Calculated properties

According to PBEsol+D3(BJ), the (0001) Au3SnBi3 surface (R-3) (11.3 Å thin film) (remark: doubtful: it includes the strain energy of another functional's geometry) has a surface formation energy of 1.02 J/m2.
According to DFT-HSE06, a neutral P-site vacancy (site 2 of 3) in In6Al2N5P3 (Cm) (simulation box of 32 atoms) has an average DOS within approximately ±0.4 eV of the Fermi level of 0.099 states/eV per atom.